{"formula": "SeS", "sg": "C2", "case": "p-type carriers", "xc": "HSE06 with spin–orbit coupling", "thermoelectric power at 300 K and a carrier density of 1e+18 cm⁻³ [uV/K]": 592, "thermoelectric power at 300 K and a carrier density of 1e+19 cm⁻³ [uV/K]": 395, "thermoelectric power at 300 K and a carrier density of 1e+20 cm⁻³ [uV/K]": 207, "thermoelectric power at 300 K and a carrier density of 1e+21 cm⁻³ [uV/K]": 70}
{"formula": "ordered Ba0.5Sr1.5Sn", "sg": "Pmc21", "case": "calculated at 600 K", "xc": "DFT-r2SCAN", "frequency at 50% cumulative lattice thermal conductivity [cm-1]": 29, "frequency at 90% cumulative lattice thermal conductivity [cm-1]": 83}
{"formula": "Y2Ge2O7", "sg": "C2/m", "observed": "Y2Ge2O7 (P41212): refractive index 1.84", "xc": "DFT-r2SCAN", "clamped-ion dielectric permittivity ε(∞)": 3.27, "ε_ion": 11.3, "refractive index (RI)": 1.81, "birefringence magnitude": 0.046, "below-bandgap Fresnel reflectance": 0.083, "electronic part of the polarisability (α_el) [Å³ per formula unit]": 16.0}
{"formula": "CeRu4P12", "sg": "Im-3", "case": "calculated at 300 K", "xc": "DFT-r2SCAN", "lattice thermal conductivity (k_L) [W m⁻¹ K⁻¹]": 15, "isotopically pure lattice thermal conductivity [W m⁻¹ K⁻¹]": 16, "κ_lat (grain size 100 nm) [W m⁻¹ K⁻¹]": 8.2, "lattice component of thermal diffusivity [mm²/s]": 6.7, "volumetric heat capacity at constant volume [MJ/(m³ K)]": 2.26, "heat-capacity-weighted anharmonic linewidth-to-frequency ratio in percent": 0.31}
{"formula": "In3VF6", "sg": "Pnnm", "xc": "r²SCAN+U", "remark": "has imaginary modes; without LO-TO splitting", "highest phonon wavenumber at q = 0 (without LO–TO splitting) [cm-1]": 522}
{"formula": "Eu2Sn2O7 pyrochlore", "case": "calculated at 600 K", "xc": "DFT-r2SCAN", "frequency below which phonons contribute 50% of κ_L in 100 nm grains [cm-1]": 63, "frequency below which phonons contribute 90% of κ_L in 100 nm grains [cm-1]": 228}
{"formula": "CuHg2InS4", "sg": "Pmn21", "case": "p-type carriers", "xc": "r²SCAN with spin–orbit coupling", "remark": "The undoped crystal's own electrons and holes change the coefficient by 10 μV/K or more up to 10¹⁹ per cm³ at 300 K, up to 10²⁰ at 600 K and up to 10²⁰ at 900 K, and the second set's often at heavier doping and lower temperature too. Those values, of which some even have their sign reversed, hang on the gap, and on giving electrons and holes the same relaxation time. r2SCAN usually makes a gap too narrow. HSE06 gives these bands a gap of 0.73 eV", "thermoelectric power at 600 K and a carrier density of 1e+18 cm⁻³ [uV/K]": -77, "thermoelectric power at 600 K and a carrier density of 1e+19 cm⁻³ [uV/K]": -36, "thermoelectric power at 600 K and a carrier density of 1e+20 cm⁻³ [uV/K]": 213, "thermoelectric power at 600 K and a carrier density of 1e+21 cm⁻³ [uV/K]": 121}
{"formula": "SrZrN2", "sg": "R-3m", "xc": "DFT-r2SCAN", "temperature coefficient of the conduction band edge at 300 K (fixed lattice) [meV/K]": 0.39, "zero-point renormalization of the conduction band minimum at fixed lattice parameters [meV]": -15, "electron–phonon renormalisation of the conduction band minimum at 300 K with fixed lattice parameters [meV]": 79}
{"formula": "K2NaTlF6", "sg": "Fm-3m", "case": "p-type carriers", "xc": "r²SCAN with spin–orbit coupling", "remark": "The holes are so heavy that they may hop rather than move in bands, which the calculation assumes", "largest ratio of power factor to scattering time at 300 K [×10¹⁰ W/(m K² s)]": 14, "largest ratio of power factor to scattering time at 600 K [×10¹⁰ W/(m K² s)]": 18, "largest ratio of power factor to scattering time at 900 K [×10¹⁰ W/(m K² s)]": 20}
{"formula": "MgZrNi4", "sg": "F-43m", "xc": "DFT-r2SCAN", "maximum phonon energy [meV]": 44}
{"formula": "La2Ga4O9", "sg": "Pbam", "xc": "DFT-r2SCAN", "heat of formation [eV per atom]": -2.58}
{"formula": "NiCr2S4", "sg": "C2/m", "case": "at 300 K", "xc": "DFT-r2SCAN", "frequency at 50% cumulative lattice thermal conductivity [cm-1]": 74, "frequency at 90% cumulative lattice thermal conductivity [cm-1]": 174}